Calculated properties

[BEEF-vdW] monoclinic Rh5Cu(110) surface (C2/m), 13.6 Å film: vacuum work function = 4.9 eV